formula	symmetry	case	theory	remark	isotropic hyperfine parameter a for ¹¹B [MHz]	A_dip(¹¹B) (A∥ = A_iso + 2A_dip) [MHz]
boron nitride	F-43m	H-vacancy pair (Hᵢ–V_{B}), charge +1, spin 3/2, about C3v symmetry, nucleus: B with 4 N at 1.53 to 1.57 Å, 1.53 Å from the atom with the most spin, mean of 3 alike	DFT-HSE06	a state with opposed spins is lower; not HSE06's ground state; in a test radical the isotropic part was over 25% off the all-electron value	-7.47	1.08